Simulation summary

[PW91] CoIr (P4mm): magnetic moment per atom = 0.8 μ_B/atom
[PBEsol] Ti2V2Mn2FeCo (P4mm), -1% axial strain in the [001] direction: magnetic moment per atom = 0.1 μ_B/atom
[LDA] cubic KCrF3, at p = 2 GPa: magnetic moment per atom = 0.8 μ_B/atom
[PBEsol] HfMn3Fe3Ge6 (P2), +2% uniaxial strain along [100]: magnetic moment per atom = 0.7 μ_B/atom
[PBEsol] Ba2TaRuO6 (P4/mmm): magnetic moment per atom = 0.1 μ_B/atom
[r2SCAN] KCoMnO4 (Pmmn): magnetic moment per atom = 0.4 μ_B/atom
[r2SCAN] Co2NiCu (Imm2), +1.2% shear strain between [100] and [010]: magnetic moment per atom = 1.1 μ_B/atom
[RPBE] MnGa4 (Im-3m), ε_biax = +3.6% in the (001) plane: magnetic moment per atom = 0.0 μ_B/atom
[revPBE] MnSe (Pmc21): magnetic moment per atom = 0.0 μ_B/atom
[PBEsol] MnSbO3 (R3m): magnetic moment per atom = 0.8 μ_B/atom
[r2SCAN] CoIrAl2 (Fm-3m), on the lattice of LiIrAl2: magnetic moment per atom = 0.2 μ_B/atom
[PBEsol] MnNbBi2 (P-3m1): magnetic moment per atom = 0.9 μ_B/atom
[vdW-DF2] IrNiCu (P3m1): magnetic moment per atom = 0.3 μ_B/atom
[r2SCAN] CaCoCO4 (Ccc2): magnetic moment per atom = 0.0 μ_B/atom
[PBEsol] MnS2 (Pnnm), +1.5% uniaxial strain along [100]: magnetic moment per atom = 0.0 μ_B/atom
[revTPSS] RuPd2Co3Si3 (Amm2): magnetic moment per atom = 0.3 μ_B/atom
[r2SCAN] VNbO4 (I-4m2): magnetic moment per atom = 0.3 μ_B/atom
[PBE] Fe6GaSn (P4/mmm), at 5 GPa: magnetic moment per atom = 1.7 μ_B/atom
[PBE+U] Li4Mn2O5 (Fddd): magnetic moment per atom = 0.0 μ_B/atom
[PBEsol] RhCu (P-6m2), (0001) plane strained biaxially by +2%, remaining dimensions unchanged: magnetic moment per atom = 0.2 μ_B/atom
[r2SCAN+rVV10] Co7AuIn4 (P2/m): magnetic moment per atom = 0.8 μ_B/atom
[PBE] HfReS2Se2 (P-6m2), on the lattice of MoReS2Se2: magnetic moment per atom = 0.0 μ_B/atom
[PBEsol] L12 Fe3Al (Pm-3m): magnetic moment per atom = 1.7 μ_B/atom [expt.: Fe3Al (Fm-3m): saturation moment per atom = 1.3 μB]
[LDA] hcp Ni, at p = 4.5 GPa: magnetic moment per atom = 0.6 μ_B/atom [expt.: Ni (phase not stated) at ambient pressure: saturation moment per atom = 0.62 μB (total moment, spin plus orbital)]
[PBE] VOBr, 2D slab, uniaxial Δa/a_0 = +2%, with a the shortest lattice vector: magnetic moment per atom = 0.7 μ_B/atom
[BLYP] MnCoS (P4_2/mmc): magnetic moment per atom = 1.5 μ_B/atom
[PBE+U] gamma-HMnO2 (P2_1/c) (remark: not the ground state): magnetic moment per atom = 1.0 μ_B/atom
[PBE] ScFePd (Imma): magnetic moment per atom = 0.7 μ_B/atom
[rev-vdW-DF2] NiO (Fm-3m) (remark: not the ground state): magnetic moment per atom = 0.6 μ_B/atom
[PBEsol] MnMg3SeTe3 (Amm2), at p = 4 GPa: magnetic moment per atom = 0.6 μ_B/atom
[PBEsol] BaCrO2 (P4/mmm), (001) plane strained biaxially by -3%, remaining dimensions unchanged: magnetic moment per atom = 0.0 μ_B/atom
[WC] Fe3Co4PtPd4 (Pmm2), ε_biax = -2.25% in the (010) plane: magnetic moment per atom = 1.4 μ_B/atom